DFT results

compound & case & theory & remark & ¹⁷O quadrupolar coupling constant C_Q [MHz] & quadrupolar asymmetry parameter ηQ \\
\hline
InGaZnO4 quenched into the amorphous state at 270 K ps⁻¹ & O atom (neighbours Ga at 1.86 Å (which has 4 O), Ga at 1.93 Å (3 O), Zn at 2.06 Å (5 O), In at 2.51 Å (5 O); 2.58 Å from the defect) at an O vacancy holding one H (charge +1; as H on metal; the missing O was bonded to 2 In, 1 Ga and 1 Zn; nearest metals Ga at 1.8 Å, Zn at 2.2 Å, In at 2.6 Å, In at 2.8 Å and Ga at 3.3 Å) & LAK on r²SCAN geometries & such values missed their lab check; a learned potential made the glass & 2.65 & 0.53 \\